Calculations on the gas-phase reaction Si(NMe2)3(NiPr2) → Si(NMe2)3 + NiPr2 with a collision-limit estimate on ωB97M(2)//PBE0-D3(BJ) (remark: not checked against measurements) yield a log10 of an upper bound on the high-pressure rate constant in s⁻¹ (200 °C) of -21.6, a log10 of an upper bound on the high-pressure rate constant in s⁻¹ (300 °C) of -14.0 and a log10 of an upper bound on the high-pressure rate constant in s⁻¹ (400 °C) of -8.7. With r2SCAN ΔSCF on r2SCAN+rVV10 geometries, we obtain for a surface Al atom (bonded to 5 O, and to F of the adsorbate; 2.0 Å below the adsorbate-free surface's top heavy atom) beside intact adsorbed CH3F on amorphous Al2O3 with 7.2 OH per nm² (coverage 0.90 per nm²) (remark: its lab check passed, but had no case like this; one small patch, and a learned potential made the glass; the surface is metastable, as it has a lower form; its calibration, in a metal, may not carry over) a core-level Al 2p3/2 binding energy (from the vacuum level of the adsorbate-free surface, calibrated to one measured line) of 80.10 eV. Calculations on thermal ALD of Ir on Ir(111) from Ir(MeCp)(chd), then H2O2 (doses: 10 Pa for 2 s then 100 Pa for 10 s, with 5 s purges, chd: 1,3-cyclohexadiene) with a mean-field microkinetic model on rev-vdW-DF2 (worse than guessing on published processes) (remark: this model missed its lab check; the model has no sink for the precursor's carbon, so any that stays limits growth; rests on which adsorbates are assumed to crowd each other; the precursor may go on decomposing, so the real window may end far lower; the film may be impure) yield a lowest temperature of the ALD window (scanned from 50 to 400 °C) of 225 °C. With r2SCAN+rVV10, we obtain for Hf0.5Zr0.5O2:Ti (Pca2₁, Ti on 6.25% of cation sites) ((111) film at +1% biaxial strain, one quasi-random Hf15Zr15Ti2O64 cell, single domain, axis 1 the long one and 3 along the polarization as counted from fluorite) (remark: not checked against measurements) an elastic constant C11 of 284 GPa, an elastic constant C22 of 373 GPa, an elastic constant C33 of 370 GPa, an elastic constant C23 of 108 GPa, an elastic constant C13 of 65 GPa and an elastic constant C12 of 95 GPa. Calculations on the gas-phase reaction SiF3(OiPr) → SiF3(OH) + propene with CCSD(T)//PBE0-D3(BJ) (remark: not checked against measurements) yield an activation enthalpy at 298 K (one step) of 233.3 kJ/mol. Calculations on tetrakis(tert-butoxo)hafnium adsorbed on a full inhibitor layer of pyridine (bound by pyridine → C5H4N* + ½ H2; 4.7 per nm²), less one molecule per cell, on clean tungsten (110) surface (1.48 nm² cell) with r2SCAN+rVV10 (remark: not checked against measurements) yield a molecular adsorption energy (negative if bound) of -1.40 eV. Calculations on the reaction CH3C(O)OOH + Si(OH)(GeH3)2(SiH3) → CH3COOH + Si(OH)(GeH3)2(OSiH3) in aqueous solution (undissociated molecules at 1 mol/L in pure water, no explicit solvent) with PBE0-D3(BJ)/SMD//B3LYP-D4 (remark: checked against only a few measurements) yield a Gibbs energy of reaction at 25 °C of -491.8 kJ/mol. With CCSD(T)//ωB97X-D3(BJ), we obtain for the gas-phase dissociative electron attachment e⁻ + SnMe2Br → SnMeBr + CH3⁻ (remark: not checked against measurements) a thermochemical threshold energy at 0 K of 1.28 eV. Calculations on the K_Cu defect in Cu2O (space group Pn-3m) (with the pure elements as reservoirs) with rev-vdW-DF2 with HSE06 band edges (remark: not converged with the cell's size; not checked against measurements) yield a formation energy with Fermi level in mid gap of -0.69 eV and a most stable charge with Fermi level in mid gap of 0.00 e. Calculations on β-Ga2O3 (space group C2/m) doped with 1.6×10²¹ cm⁻³ I (2.78% substitution on the O sublattice) (periodic array of neutral dopants, site beside 3 Ga (1 of them tetrahedral), at the undoped r2SCAN lattice, no spin-orbit coupling) with LAK on r2SCAN geometries (remark: not checked against measurements; forms that distort the whole host were lower; the Fermi level is uncertain) yield a Fermi level above the conduction band edge of 1.341 eV. With r2SCAN+rVV10, we obtain for Mn adatom on free-standing 1L 1H-MoSe2 with one top-face Se atom exchanged for O (where it lands from below) (remark: this method missed its lab check) a height above the sheet's mid-plane of -3.33 Å. With PBEsol, we obtain for Cu at the Σ13 (510)[001] symmetric tilt grain boundary in bcc Mo (one solute atom per 0.76 nm²) (remark: the same calculation in r2SCAN missed its lab check) a segregation energy from a substitutional site in bulk Mo (negative if bound) (most stable site) of -0.93 eV. Calculations on the reaction O-H* + Ru(EtCp)2 → O-Ru(EtCp)* + EtCpH (Ru(EtCp)2 = bis(ethylcyclopentadienyl)ruthenium) at a full inhibitor layer of (dimethylamino)trimethylsilane (bound by SiMe3(NMe2) + H* → SiC3H9* + C2H7N; 2.5 per nm²) on model Ru native oxide: disordered RuO2 overlayer on Ru(0001), 3.8 OH per nm² (1.57 nm² cell, gas at 10 Pa) with transition-state theory on r2SCAN+rVV10 (remark: not checked against measurements; a lower path may exist; a surface atom is drawn up, over an unknown barrier; an unconfirmed saddle; one patch of a glass that a learned potential made; with estimated vibrations) yield a Arrhenius activation energy of the reaction from the adsorbed state (250 °C) of 3.31 eV, a log10 of the prefactor of the reaction from the adsorbed state in s⁻¹ (250 °C) of 12.6, a log10 of the rate constant of the reaction from the adsorbed state in s⁻¹ (250 °C) of -19.3, a log10 of the reverse rate constant in s⁻¹ (250 °C) of 5.2 and a log10 of the reaction probability per collision (250 °C) of -31.8. Calculations on LuRu3B2 (space group P6/mmm) (r2SCAN structure) with PBEsol + Boltzmann transport with a constant mean free path (remark: the same calculation in r2SCAN missed its lab check) yield an ordinary weak-field Hall coefficient at 295 K (negative if electron-like) (field along a) of 0.396 ×10⁻¹⁰ m³/C, an ordinary weak-field Hall coefficient at 295 K (negative if electron-like) (field along c) of 1.32 ×10⁻¹⁰ m³/C and an ordinary weak-field Hall coefficient at 295 K (negative if electron-like) (averaged over directions) of 0.703 ×10⁻¹⁰ m³/C. With scalar-relativistic r2SCAN, we obtain for an isolated neutral Cl–Cd atom pair (lowest electronic state found) an energy of the next electron configuration found above the lowest (0.4 Å apart) of 0.15 eV, an energy of the next electron configuration found above the lowest (0.5 Å apart) of 0.86 eV and an energy of the next electron configuration found above the lowest (0.6 Å apart) of 0.03 eV. Calculations on an Al atom (bonded to 3 O at 1.74 to 1.80 Å and 1 N at 1.78 Å; bonded to the added N; 0.5 Å into the amorphous Al2O3 from the interface) at an O vacancy with added N (charge -1; 0.1 Å into the amorphous InGaZnO4 from the interface) in a stack of amorphous Al2O3 on amorphous InGaZnO4 with PBEsol ΔSCF on HSE06 geometries (remark: atoms' shifts narrowly missed their lab check; one small model of the interface; includes a wider rearrangement of the stack; the frozen core made Al's shifts 12% off in test molecules) yield a core-level Al 2p binding-energy shift (relative to the same atom without the defect) of -0.64 eV, an initial-state part of the Al 2p shift (relative to the same atom without the defect) of -0.47 eV and a final-state (screening) part of the Al 2p shift (relative to the same atom without the defect) of -0.17 eV. With r2SCAN+rVV10 on r2SCAN geometries, we obtain for cleavage through a sheet of interstitial Cu in the (111) plane of Si (space group Fd-3m) (1.95 Cu per nm² or 1 per 4 primitive cells of the plane, neutral cell, cut between atomic planes 2.36 Å apart) (remark: not checked against measurements; may depend on the slab's thickness; less certain, as the guest may lift the face's reconstruction) a change in the relaxed work of separation per Cu atom (its segregation energy from the crystal to the new surface, negative if it embrittles) of -0.93 eV, a relative change in the relaxed work of separation (from the pure crystal's) of -8.8 % and a relaxed work of separation (both faces together) of 3.01 J/m². With r2SCAN-D4/SMD//B3LYP-D4 with no outer waters, we obtain for the aqueous conversion of [CrF4(OH)(H2O)]²⁻ (octahedral, quartet) to [CrF4(OH)]²⁻ (square pyramidal, quartet) (balanced by liquid water) (remark: not checked against measurements) a standard Gibbs energy change at 25 °C of 24.4 kJ/mol. With optB88-vdW//rev-vdW-DF2, we obtain for the reaction Co(EtCp)* → Co* + (EtCp)* on Al/Co-terminated CoAl(110) (remark: the same calculation in rev-vdW-DF2 missed its lab check; DFT didn't follow the whole path) an activation barrier from the adsorbed reactant of 1.50 eV. With r2SCAN on HSE06 geometries, we obtain for the Co_Ga defect in InGaZnO4 (space group P2/m) (Ga and Zn ordered in rows, charge 0, spin 2, about Cs symmetry, nucleus: In with 6 O at 2.16 to 2.24 Å, 3.66 Å from the atom with the most spin) (remark: the isotropic part lacks core polarization) an isotropic ¹¹⁵In hyperfine coupling a of -3.98 MHz and an axial ¹¹⁵In hyperfine coupling b (A∥ = a + 2b) of 0.40 MHz. With rev-vdW-DF2 on r2SCAN+rVV10 geometries, we obtain for one Ar atom in amorphous AlN network (remark: not checked against measurements; a learned potential made the glass; in some cells a lower path may be missing, or one of the path's saddles is unconfirmed, so the barrier may be too low) a barrier to permeation (highest point of the easiest path through the glass, relative to the free gas, median over 5 cells) of 7.36 eV. With r2SCAN+rVV10//rev-vdW-DF2, we obtain for the reaction cyclo[CH2CHCHCHCHCH]* → C6H6* + H* on Si-terminated C54-TiSi2(111) (remark: not checked against measurements) a reaction energy (each species adsorbed separately) of -0.55 eV. Calculations on the gas-phase insertion GeCl4 + SiH2 → GeCl3SiH2Cl with ωB97X-D3(BJ) yield a Hirshfeld charge on the Ge in the product of 0.32 e and a Hirshfeld charge on the Si in the product of 0.28 e. Calculations on the reaction O-H* + HfI4 → O-HfI3* + HI at a full inhibitor layer of (dimethylamino)trimethylsilane (bound by SiMe3(NMe2) + H* → SiC3H9* + C2H7N; 2.5 per nm²), less one molecule per cell, on amorphous HfO2 with 6.7 OH per nm² (1.19 nm² cell) with r2SCAN+rVV10 (remark: one patch of a glass that a learned potential made) yield a Bader charge of the reacting O atom at the transition state of -1.27 e, a Bader charge of the reacting H atom at the transition state of 0.25 e, a Bader charge of the reacting Hf atom at the transition state of 2.36 e and a Bader charge of the reacting I atom at the transition state of -0.29 e. Calculations on an extra Mo atom in amorphous SiOₓ with x = 1.5 (mean over cells' lowest sites) with PBEsol on r2SCAN geometries (remark: not checked against measurements; the glass is a bond-switching model; this method may prefer other sites; inside a band) yield a transition level above valence band (+2/0) of -0.45 eV. Calculations on cleavage of the RhOCl–Cl bond in gas-phase RhOCl2 with B2GP-PLYP-D3(BJ)//ωB97X-D3(BJ) (remark: not checked against measurements) yield a bond dissociation energy at 0 K of 2.98 eV. With rev-vdW-DF2, we obtain for the surface reaction Si3H8* + F* → SiH3SiH2SiH2* + HF* on the Si-terminated TaSi2(10-12) surface (remark: not checked against measurements) a reaction energy (each species adsorbed separately) of 0.34 eV. Calculations on the protonolysis reaction GeH4(g) + HI(g) → GeH3I(g) + H2(g) with r2SCAN-D4//ωB97X-D3(BJ) (remark: the same calculation in ωB97M-V missed its lab check on activation energies) yield an activation enthalpy at 298 K (from separated reactants, singlet path) of 147.8 kJ/mol. With r2SCAN+rVV10, we obtain for tin cluster (n = 3) on a bare GaN(10-10) substrate (unreacted with the surface) (remark: this method missed its lab check) an energy of the heaped or upright form less the flat-lying form of 1.39 eV. Calculations on gaseous AlC9F6H16NO2 in the saturated vapor over solid Al2(C7H10F6NO2)2(Me)4 (C7H10F6NO2 has SMILES COCCNCC([O-])(C(F)(F)F)C(F)(F)F) (molecular crystal, space group P21/c, 2 formula units per primitive cell, hypothetical packing copied from the In analogue) with r2SCAN-D4//rev-vdW-DF2 (remark: the same calculation in rev-vdW-DF2 missed its lab check on differences between like compounds; melting and decomposition are ignored; this method overstates metal-organics' vapor pressures, on average over tenfold) yield a mole fraction (at the temperature where the vapor pressure is 1 Torr) of 1. With r2SCAN-D4/SMD//B3LYP-D4, we obtain for the aqueous cleavage of the Si-N bond of Si(NH2)3-NHSiH3 (a cluster model of silicon nitride) by HO2⁻ (keeping its O-O bond) (3 further explicit waters, etchant at 1 mol/L, associative path) (remark: this method missed its lab check) a Gibbs energy of the reactant complex relative to the separated reactants (25 °C) of 4.6 kJ/mol, a Gibbs energy of the first transition state relative to the separated reactants (Si-O forms, 25 °C) of 36.9 kJ/mol, a Gibbs energy of the first intermediate relative to the separated reactants (adduct, 25 °C) of 21.5 kJ/mol, a Gibbs energy of the second transition state relative to the separated reactants (H transfer, 25 °C) of 43.1 kJ/mol, a Gibbs energy of the second intermediate relative to the separated reactants (adduct, 25 °C) of 47.8 kJ/mol and a Gibbs energy of the product complex relative to the separated reactants (25 °C) of -13.7 kJ/mol. With HSE06 on r2SCAN+rVV10 geometries, we obtain for Y on the Hf sublattice at the 180° domain boundary on (010) in polar orthorhombic HfO2 (Pca2_1, No. 29) (with the tetragonal pattern reversed and the polar layers in register, which is locally Pbca, at +1% biaxial strain across the polar axis, charge -1, defect at (0, 0, 0) of the non-polar parent's cell, one defect per 53 Å² of wall) (remark: not checked against measurements; uncorrected for its images' field, which can attract the wall) a binding energy to the wall (positive if they attract) of 0.052 eV and a size of its energy difference between the two domains of 0.000 eV.